At the transition-state theory on PBEsol with r2SCAN+rVV10's prefactor level, an isolated Ru adatom on Cu(100) under 3% biaxial tensile strain (remark: not checked against measurements; the adatom is metastable, as it's lower once it enters or rearranges the surface; the prefactor is assumed, and may be tenfold off) shows an exchange frequency per pathway with a surface atom at 25 °C of 460000 s⁻¹, an exchange frequency per pathway with a surface atom at 100 °C of 1.1e+07 s⁻¹, an exchange frequency per pathway with a surface atom at 250 °C of 4.3e+08 s⁻¹ and an exchange frequency per pathway with a surface atom at 400 °C of 3.3e+09 s⁻¹.